compound; space group; method; result
Pu2O2(CN2); P-3m1; r2SCAN; distance to the next valence band of its spin 0.09 eV
MnFe3Te4; Cm; r2SCAN; distance to the next valence band of its spin 0.29 eV
dysprosium ruthenate; Fd-3m; r2SCAN; distance to the next valence band of its spin 0.00 eV
KGdO2; P63/mmc; r2SCAN; distance to the next valence band of its spin 0.00 eV
Li3Mg2MoO6; C2/m; r²SCAN+U; distance to the next valence band of its spin 1.55 eV
Cs3ThU2O9; P3m1; r²SCAN+U; "distance to the next valence band of its spin 0.69 eV; distance to the valence top of the other spin 0.68 eV"
Ca2LuWO6; C2/m; r²SCAN+U; distance to the next valence band of its spin 2.07 eV
TiTaO4; I4_1md; r²SCAN+U; distance to the next valence band of its spin 0.04 eV